[HISS] MgHg2Zn2Se5 (I-4m2): computed energy band gap = 1.49 eV
[GLLB-SC] diarsenic trioxide (P31c): computed energy band gap = 4.82 eV [expt.: As2O3 (phase not stated): band gap 4.0 eV]
[rMGGAC] ZrAuGa (F-43m), +1.5% uniaxial deformation along [001], cell otherwise fixed: computed energy band gap = 0.51 eV
[HSE] Ca3S2Se (P-3m1), -3.6% biaxial strain in the (10-10) plane: computed energy band gap = 2.90 eV
[r²SCAN] Ag2POF5 (Imm2) (remark: doubtful: two programs disagree under PBEsol): computed energy band gap = 2.42 eV
[r²SCAN] TmBi2S4Br (P4/mmm): computed energy band gap = 0.00 eV
[DD-r²SCANH] Ca2In3GaTe8 (Pm): computed energy band gap = 1.52 eV
[HSE] Pt4AgTiCu4 (Pmmm), -4.5% biaxial strain in the (100) plane, other dimensions held: computed energy band gap = 0.00 eV
[HSE] In3Y2SbTe6 (Cm): computed energy band gap = 0.82 eV
[HSE] LaCeTiAlO6 (R3) (remark: doubtful): computed energy band gap = 2.10 eV
[HSE] Sc3InYN5 (Imm2): computed energy band gap = 1.61 eV
[HISS] rutile-type osmium dioxide, +5.4% [110]/[001] shear strain: computed energy band gap = 0.00 eV
[LAK] LaScTa2O8 (C2), using the LaLuTa2O8 cell parameters: computed energy band gap = 4.31 eV
[PBEsol+SOC] LaAgGa2Al (I-4m2): computed energy band gap = 0.00 eV
[HSE] KNa2VO4 (I-42m), at 7.5 GPa: computed energy band gap = 5.74 eV
[DD-r²SCANH] Pb4CdS3Se2 (I4mm): computed energy band gap = 0.84 eV